Simulation summary

- Ga2Ag7Ca3 (R-3m): r2SCAN meta-GGA formation energy -0.2 eV per atom
- Zr2NaTe3 (R3m): GGA-PBEsol formation energy -1.0 eV per atom
- ZnBePt (F-43m): r2SCAN meta-GGA formation energy -0.3 eV per atom
- OsWV2 (Fm-3m): r2SCAN meta-GGA formation energy -0.3 eV per atom